Computed values

Crystal  Space group  Theory  Result
PrSmO2Cl2  P4mm  r2SCAN  electron effective mass in the ab plane 0.46 m₀; me* along c 0.73 m₀
CrTiN  P4/nmm  r2SCAN  wavelength of the reflectance dip 740 nm; reflectance at the local minimum of the reflection spectrum 43 %